Calculated properties

## tetragonal Al$_{3}$AsP$_{2}$ (I$\bar{4}$m2), carriers: electrons
PBEsol, with HSE06's band energies results
valley factor (electrons): 2.5